First-principles data

Formula & Space group & System & Theory & Result \\
\hline
rhombohedral CNNbZr & R3m, no. 160 & - & DFT-LDA & near-Fermi-level density of states (DOS, window half-width ≈ 0.4 eV) 0.318 states/eV per atom \\
Hf4ZrN5 & R-3m & neutral Hf vacancy (site 1 of 2), 30-atom cell & LAK & near-Fermi-level density of states (DOS, window half-width ≈ 0.4 eV) 0.243 states/eV per atom \\
LiCoAs & P4/nmm & neutral C interstitial, 24-atom cell & DFT (PBE) & near-Fermi-level density of states (DOS, window half-width ≈ 0.4 eV) 0.573 states/eV per atom; spin polarization near the Fermi level 8.72 %; total spin magnetic moment of the cell 1.317 Bohr magnetons; largest single-site spin moment (m_max) 0.233 Bohr magnetons \\
orthorhombic O5TiW & Pmn21, no. 31 & F_O defect (next to 1 Ti and 1 W), 5% F doping & r²SCAN+SOC & near-Fermi-level density of states (DOS, window half-width ≈ 0.4 eV) 0.091 states/eV per atom \\
cubic Ac2PbZn & Fm-3m, no. 225 & Sr_Ac defect, 1/16 substitution & r2SCAN meta-GGA & near-Fermi-level density of states (DOS, window half-width ≈ 0.4 eV) 0.822 states/eV per atom \\
Ru3Rh & Pm-3m & - & DFT (PBE) & near-Fermi-level density of states (DOS, window half-width ≈ 0.4 eV) 1.088 states/eV per atom; G_Hill 197.1 GPa; VRH Young's modulus 484.5 GPa; maximum zone-centre phonon frequency ω_max of the modelled cell 169.0 cm^-1; Voigt-Reuss-Hill Poisson ratio ν_VRH 0.229; polycrystalline longitudinal sound velocity 6.824 km s⁻¹ \\
tetragonal Al4CuTi & I-4m2, no. 119 & - & DFT-LDA & near-Fermi-level density of states (DOS, window half-width ≈ 0.4 eV) 0.416 states/eV per atom \\
CSnTi2 MAX phase & - & B_C defect, with 25% boron and +1.6% equibiaxial strain parallel to (0001) in the ordered crystal's frame & r2SCAN meta-GGA & near-Fermi-level density of states (DOS, window half-width ≈ 0.4 eV) 0.428 states/eV per atom \\
tetragonal HfNbO6Sr2 & P4/mmm, no. 123 & - & PBEsol+U & near-Fermi-level density of states (DOS, window half-width ≈ 0.4 eV) 0.199 states/eV per atom \\
SrAl4 & I4/mmm & Zn substituting for Al (4-fold site), 1 in 20 & DFT (PBE) & near-Fermi-level density of states (DOS, window half-width ≈ 0.4 eV) 0.275 states/eV per atom \\
trigonal CSi3 & P3m1, no. 156 & B_Si defect (next to 1 C), 1/27 substitution & DFT (PBEsol) & near-Fermi-level density of states (DOS, window half-width ≈ 0.4 eV) 0.214 states/eV per atom \\
body-centered cubic wolfram & - & - & rev-vdW-DF2 & near-Fermi-level density of states (DOS, window half-width ≈ 0.4 eV) 0.467 states/eV per atom \\